{"compound": "trigonal SnPdTe3Se", "space_group": "P3m1", "system": "+0.75% (0001) biaxial strain", "method": "vdW-DF2", "density of states within about 0.2 eV of the Fermi level [states/eV per atom]": 0.439}
{"compound": "monoclinic C13H11Br2N2Sb", "space_group": "Cm", "system": "biaxially strained by +1.6% in the (001) plane, cell otherwise fixed", "method": "PBEsol", "remark": "doubtful", "mean electron effective mass [m_e]": 3.62}
{"compound": "tetragonal YHf4Mn5", "space_group": "P4/mmm", "method": "PBEsol", "net magnetic moment [μB/atom]": 0.5}
{"compound": "HfMnIr", "space_group": "Imma", "method": "BLYP", "remark": "doubtful: it includes the strain energy of another functional's geometry", "formation energy [eV/atom]": -0.6}
{"compound": "hexagonal ordered Si0.5Ge0.5", "space_group": "P63mc", "method": "MACE-MPA-0 (machine-learned potential)", "bulk modulus [GPa]": 76}
{"compound": "SrRhIrGe2", "space_group": "I-4m2", "system": "+1.5% biaxial strain in the (110) plane", "method": "N12", "calculated band gap [eV]": 0.0}
{"compound": "trigonal Hf5Mo4", "space_group": "P-3m1", "method": "HSE06", "volume [Å³/atom]": 19}
{"compound": "BaAgCrTe3", "space_group": "P21/m", "system": "spins alternating (010) planes", "method": "MS1", "net magnetic moment [μB/atom]": 0.0}
{"compound": "orthorhombic CsMg3CdBi3", "space_group": "Pmm2", "method": "EV93", "mean electron effective mass [m_e]": 0.15}
{"compound": "monoclinic Hg2PbBi5", "space_group": "Cm", "method": "r²SCAN", "density of states within about 0.2 eV of the Fermi level [states/eV per atom]": 0.465}
{"compound": "rhombohedral ordered Si0.4Ge0.6", "space_group": "R3m", "method": "TM", "calculated smallest direct gap [eV]": 0.848}
{"compound": "monoclinic In3Al2Sb3As2", "space_group": "Cm", "system": "+2% (001) biaxial strain", "method": "MACE-MPA-0 (machine-learned potential)", "volume [Å³/atom]": 31}
{"compound": "tetragonal Ir3Cu5", "space_group": "P4mm", "method": "PBEsol", "density [g/cm³]": 14.77, "mean distance to the nearest neighbour [Å]": 2.550, "lattice constant a [Å]": 3.745, "lattice constant c [Å]": 7.168, "mean distance from the Ir site to its 12 nearest neighbours [Å]": 2.638}
{"compound": "monoclinic ZnHfNbC", "space_group": "P2/m", "method": "PBEsol", "lowest optical phonon at the zone centre (negative if imaginary) [cm⁻¹]": 70.45}
{"compound": "ErNiSb", "space_group": "F-43m", "system": "on the lattice of ErNiBi", "method": "LDA", "density of states within about 0.2 eV of the Fermi level [states/eV per atom]": 3.687, "mean Fermi velocity [10⁵ m/s]": 0.489, "spin polarisation near the Fermi level [%]": -92.58, "largest spin moment on one atom [μB]": 2.559}
{"compound": "rhombohedral Zn3InGaSe6", "space_group": "R3", "method": "HSE06", "volume [Å³/atom]": 25}